At the HSE06-D3(BJ)//r2SCAN+rVV10 level, the etch step (*Ge)(*GeH)(*Si)SiH + F2(g) → (*Ge)(*GeH)SiHF + *SiF (F2 breaking the Si-Si back bond) on Si0.5Ge0.5(100)-(2×1), with one H on each dimer atom (at the Si that starts bonded to H at 1.49, Si at 2.36, Ge at 2.40 and Ge at 2.45 Å, whose 2.36 Å bond breaks, 1.22 nm² cell) (remark: not checked against measurements; one random arrangement of the alloy) shows an E_rxn (product minus isolated reactants) of -6.83 eV.
According to PBE0-D3(BJ)//ωB97X-D3(BJ), the gas-phase ligand exchange Cu(P(CH3)3)(acac) + Zn(C2H5)2 → Cu(P(CH3)3)(C2H5) + Zn(C2H5)(acac) (acac: acetylacetonate) (remark: not checked against measurements) has an enthalpy change from reactants to products at 298 K of 7.5 kJ mol⁻¹.
According to optB88-vdW//rev-vdW-DF2, molecularly adsorbed 1,3-cyclohexadiene on Ir (100) (1.86 nm² cell, chd: 1,3-cyclohexadiene) (remark: not checked against measurements) has a mean adsorption energy (per adsorbate, negative for favorable adsorption) at a surface density of 0.5 nm⁻² of -2.87 eV, a mean adsorption energy (per adsorbate, negative for favorable adsorption) at a surface density of 1.1 nm⁻² of -2.85 eV, a mean adsorption energy (per adsorbate, negative for favorable adsorption) at a surface density of 1.6 nm⁻² of -2.82 eV, a mean adsorption energy (per adsorbate, negative for favorable adsorption) at a surface density of 2.1 nm⁻² of -2.81 eV and a mean adsorption energy (per adsorbate, negative for favorable adsorption) at a surface density of 2.7 nm⁻² of -2.73 eV.
According to ωB97X-D3(BJ), the gas-phase ligand exchange Co(acac)2 + BCl3 → Co(acac)Cl + BCl2OC(CH3)(CHC(CH3)(O)) (acac: acetylacetonate) has an entropy of reaction at 298 K and 1 bar of 12.8 J/(mol K) and a ZPE contribution to the enthalpy of reaction of 4.7 kJ mol⁻¹.
According to DFT-HSE06, Mo_{Al} in InAl₃As₄ [P4̄3m] (alloy with an ordered atomic arrangement) has a Mo–As nearest-neighbour bond length for charge +1 of 2.47 angstrom, a Mo dopant offset from the lattice site at q = +1 of 0.01 angstrom, a Mo–As nearest-neighbour bond length for charge 0 of 2.52 angstrom and a Mo dopant offset from the lattice site at q = 0 of 0.01 angstrom.
According to LAK on r2SCAN geometries, an O atom (bonded to 1 In and 2 Zn; 3.80 Å from the defect) at an O vacancy holding one H (charge -1; as H on metal; the missing O was bonded to 4 In; nearest metals In at 1.9 Å, In at 2.0 Å, In at 2.3 Å, In at 2.9 Å and Zn at 3.7 Å) in non-crystalline In-Zn oxide of metal composition In:Zn = 5:1 (remark: such values missed their lab check; a learned potential made the glass; it may ionize in a larger cell; metals trap two of the electrons, and in HSE06 such forms are almost never as stable as charge +1; the sign means little, as η is near 1) has a C_Q(¹⁷O) of -3.09 MHz.
At the HSE06 (partly with r2SCAN force constants) + T-matrix and Boltzmann transport level, Cr_{Ga} in monoclinic gallium(III) oxide (Ga octahedral site, q=+1, 2 unpaired spins, no phonon scattering by free carriers, 1E20 cm-3, average over directions) (remark: the same calculation in r2SCAN missed its lab check on dopants that give free carriers; the defect's scattering is probably a little low; leaves out scattering by the defect's spin or reorientation; the change in the bonds probably reaches beyond the atoms calculated) shows a lattice contribution to the thermal conductivity at 200 K of 21.9 W m⁻¹ K⁻¹, a lattice contribution to the thermal conductivity at 400 K of 10.5 W m⁻¹ K⁻¹ and a lattice contribution to the thermal conductivity at 600 K of 7.05 W m⁻¹ K⁻¹.
According to DFT-PBEsol, diffusion of the pair of substitutional As and a vacancy on Si sites along the (211) twin boundary in C11b WSi2 (remark: not checked against measurements) has a point-defect segregation energy from bulk WSi₂ (negative if exothermic) of -0.87 eV.
According to LAK on r2SCAN geometries, an In atom (bonded to 5 O; 2.86 Å from the defect) at an O vacancy (charge +2; the missing O was bonded to 3 In and 1 Zn; nearest metals Zn at 2.4 Å, In at 2.4 Å, In at 2.5 Å, In at 2.7 Å and In at 2.9 Å) in amorphous In-Ga-Zn oxide (In:Ga:Zn = 1:3:6) (remark: such values missed their lab check, which had only other elements; a learned potential made the glass; includes a lasting rearrangement of the glass) has a ¹¹⁵In NMR quadrupolar coupling parameter C_Q of 89 MHz.
At the rev-vdW-DF2 level, Pt(CH₂CHCH₂)₂* on Si-terminated PtSi(011) (b < a < c) at a preadsorbed Pt coverage of 17.7 nm⁻² (simulation cell of 1.58 nm² in the surface plane) (remark: the surface itself rearranges) shows a net charge of the adsorbed species by Bader analysis of 0.16 e, an adsorbate-induced work function change of -0.92 eV and a highest harmonic vibrational frequency of the adsorbate of 3069 cm^-1.
At the r2SCAN ΔSCF on r2SCAN+rVV10 geometries level, an F atom (in CF2; bonded to C; one of 2 alike) of reacted CF2 (inserted into a surface Si-O bond) on amorphous SiO2 with 4.1 F per nm² (coverage 0.69 per nm²) (remark: its lab check passed, but had no case like this; one small patch, and a learned potential made the glass; the surface is metastable, as it has a lower form; other products may be lower) shows a F 1s core-level binding energy (CLBE, from the surface's pre-adsorption vacuum level, aligned to one measured peak) of 692.86 eV.
According to r2SCAN + T-matrix, Pᵢ in 2H-aluminum nitride (net charge +5 e) (remark: not checked against measurements; the defect's scattering is probably a little low; a charged defect's resonance can depend on the cell's size; its structure depends on the supercell's size) has a lowest frequency of resonant phonon scattering, identified from phase shifts, sharp or broad of 5.2 THz.
At the DFT-r2SCAN level, the Hᵢ–Bi_{Ge} complex in germanium-I (defect charge 0, lattice constants taken from experiment) (remark: such values missed their lab check; one k-point can split like atoms by about 0.3 eV) shows an initial-state chemical shift of the germanium 2p binding energy for one atom 0.7 Å from the centre of the defect, referenced to the perfect lattice of -0.46 eV, an initial-state EB(defective) − EB(pristine) for Ge 2p, averaged over 3 atoms 2.5 Å from the defect center of -0.11 eV, an initial-state EB(defective) − EB(pristine) for Ge 2p, averaged over 3 atoms 4.0 Å from the defect center of -0.09 eV, an initial-state EB(defective) − EB(pristine) for Ge 2p, averaged over 3 atoms 4.3 Å from the defect center of 0.00 eV, an initial-state EB(defective) − EB(pristine) for Ge 2p, averaged over 3 atoms 4.6 Å from the defect center of 0.00 eV and an initial-state chemical shift of the germanium 2p binding energy for one atom 4.8 Å from the centre of the defect, referenced to the perfect lattice of 0.01 eV.
According to DFT-r2SCAN, a Zn atom (bonded to 4 O at 1.91 to 2.18 Å) in non-crystalline In-Zn oxide of metal composition In:Zn = 2:1 (quenched, defect-free, sample ID 5) (remark: such values missed their lab check; a learned potential made the glass) has a C_Q(⁶⁷Zn) of 28.0 MHz and a quadrupolar asymmetry of 0.19.
According to HSE06 on r2SCAN+rVV10 geometries, lithium-doped cubic rocksalt ZnO (4.17% of cation sites) with a compensating oxygen deficiency of 2.08% of the O sites (cell and ions relaxed to zero stress, single Zn₄₆Li₂O₄₇ SQS cell) (remark: not checked against measurements) has a valence band top measured from that of the wurtzite phase, using anion alignment of 0.06 eV and a LUMO level relative to the wurtzite phase's LUMO, aligned at the anions of 0.02 eV.
According to DFT-r2SCAN, K impurity in ruthenium [P6₃/mmc] (remark: this method missed its lab check on differences between solutes) has an activation energy for vacancy-mediated diffusion at equilibrium, referenced to the most stable site of 3.90 eV.